First-principles data

Calculations on a surface O atom (bonded to H and 2 Zn; 0.1 Å above the adsorbate-free surface's top heavy atom) beside the adsorbed product of the step OH* + AcOH → OAc* + H2O on hydroxylated wurtzite ZnO(0001), with 5.6 bridging OH per nm² (coverage 0.92 per nm²) with r2SCAN ΔSCF on r2SCAN+rVV10 geometries (remark: the slab has an unscreened polarization field; the product may have lower forms) yield a final-state (screening) contribution to the O 1s binding energy shift from the substrate line of 1.03 eV.